Q: What does r2SCAN+rVV10 give for a free-standing (011) film of 8 cation layers cut from polar orthorhombic (Pca21) ZrO2 (polar axis c, with 1 HCl taken up on each face per 38 Å² cell) (remark: not checked against measurements; it may have no barrier to the lower form; only metastable)?
A: The relaxation of the metal-layer spacing d_7,8 compared with the bulk crystal (first layer on the positive side of the polarization) is -11.5 %.

Task: estimate the r2SCAN+rVV10 result for a free-standing (101) slab of polar orthorhombic (Pca21) Hf0.5Zr0.5O2 with 12 cation layers (polar axis along c, alternating Hf and Zr planes, 1 OH⁻ adsorbed on the positive surface and 1 H⁺ on the negative surface per 37 Å² cell) (remark: not checked against measurements).
Answer: relaxation of the metal-layer spacing d_7,8 compared with the bulk crystal (first layer on the positive side of the polarization) -0.4 %, relaxation of the metal-layer spacing d_8,9 compared with the bulk crystal (first layer on the positive side of the polarization) 0.7 %, relaxation of the metal-layer spacing d_9,10 compared with the bulk crystal (first layer on the positive side of the polarization) -1.5 %, relaxation of the metal-layer spacing d_10,11 compared with the bulk crystal (first layer on the positive side of the polarization) 4.9 % and relaxation of the metal-layer spacing d_11,12 compared with the bulk crystal (first layer on the positive side of the polarization) -10.4 %